DFT results

r²SCAN-L predicts that Pd2Ni2FeZr (space group Imm2, No. 44) (remark: doubtful: it includes the strain energy of another functional's geometry) has a formation energy referenced to the F-43m phases of ZrFeNi4 and ZrFePd4 of -2.602 meV atom⁻¹.